a-InGaZnO4 at a low density of 5.53 g/cm³, Ga atom (neighbours O at 1.81, 1.83 and 1.88 Å; H at 1.65 Å; nearest metal Ga at 3.11 Å; 1.65 Å from the defect) at an O vacancy holding one H (charge +1; as H on metal; the missing O was bonded to 3 In and 1 Ga; nearest metals Ga at 1.9 Å, In at 2.2 Å, In at 2.4 Å, In at 2.6 Å and Zn at 3.3 Å); DFT-r2SCAN (remark: not checked against measurements; a learned potential made the glass; includes a lasting rearrangement of the glass; without the cell's charged background, about 0.2 eV higher per unit of positive charge; with the core hole its sign may differ); initial-state Ga 1s core-level binding energy shift relative to the Ga average in the defect-free film: 0.10 eV; initial-state ΔBE(Ga 1s) vs. the same atom without the defect: 0.36 eV
amorphous Ga2O3, Ga atom (bonded to 4 O; 3.58 Å from the defect) at an O vacancy holding one H (charge +1; as H on metal; the missing O was bonded to 4 Ga; nearest metals Ga at 1.8 Å, Ga at 2.1 Å, Ga at 2.2 Å, Ga at 2.3 Å and Ga at 3.4 Å); DFT-r2SCAN (remark: not checked against measurements; a learned potential made the glass; without the cell's charged background, about 0.2 eV higher per unit of positive charge; with the core hole its sign may differ); initial-state Ga 1s core-level binding energy shift relative to the Ga average in the defect-free film: 0.31 eV; initial-state ΔBE(Ga 1s) vs. the same atom without the defect: 0.05 eV